Computed values

We ran BEEF-vdW on Cd substituting for Sn in Zr5Sn3P in P63/mcm (1 in 12) (remark: doubtful: it includes the strain energy of another functional's geometry) and found that its substitution energy is 1.51 eV.
When Bi2O6ScY in P1, triclinic is calculated with r²SCAN, the mean distance from Bi to its 6 nearest neighbours is 2.403 Å.
When the (001) surface of BRh2 in Pnnm, orthorhombic (7.9 Å thick layer) is calculated with r²SCAN, the surface energy is 2.68 J/m².
When NO11V4W2 in Cm, monoclinic is calculated with r²SCAN, the lattice constant a is 6.567 Å, the lattice constant b is 6.528 Å and the lattice constant c is 8.864 Å.
When the (110) surface of AuRbTe3U in Cmcm, orthorhombic (12.5 Å thick layer) is calculated with GGA-PBEsol, the surface energy is 0.44 J/m².
We ran r²SCAN on Ir4Rh4Zn4Al3In in P-42m (remark: doubtful) and found that its density of states within about 0.4 eV of the Fermi level is 0.288 states/eV per atom.
We ran GGA-PBEsol on the (11-20) surface of Ta3C2 in R-3m (6.2 Å film) and found that its work function is 3.82 eV.
When Cl2IK3 in P-3m1, trigonal is calculated with HSE06, the calculated band gap is 4.68 eV.
When Ag2AuRh in Cmmm, orthorhombic is calculated with HISS, the calculated band gap is 0.00 eV.
We ran vdW-DF-cx on neutral Ar(i) in F6MgMo in R-3, rhombohedral (cell size N_atoms = 32) and found that its density of states within about 0.4 eV of the Fermi level is 0.484 states/eV per atom, its spin polarisation near the Fermi level is 99.99 %, its net spin moment of the cell is 8 μB and its largest spin moment on one atom is 1.689 μB.
When neutral v(Ga) (5-fold site) in Ga3La2Pd4Si in C222, orthorhombic (cell size N_atoms = 30) is calculated with GGA-PBEsol, the density of states within about 0.4 eV of the Fermi level is 0.565 states/eV per atom.
When the (11-20) surface of AcO6ScTe in P312, trigonal (5.4 Å thick layer) is calculated with HISS (remark: doubtful: it includes the strain energy of another functional's geometry), the surface energy is 1.23 J/m².